Computed values

Crystal	Method	Remark	Result
InGaAs2 (001) with a TaRu overlayer	DFT-r2SCAN	-	interface energy 0.63 J/m²
Pt3In on Si(001)	DFT-r2SCAN	-	interface energy -1.25 J/m²
film of RuAl (110) on Al-terminated V2AlC (0001)	r2SCAN+rVV10	-	spacing 2.18 Å
film of In (101) on BaO-terminated BaTiO3 (001)	r2SCAN+rVV10	this method failed a lab check: a work of adhesion's change between two substrates	work of separation 0.58 J/m²; work of adhesion (at most twice the metal's surface energy) 0.58 J/m²; contact angle 83 degrees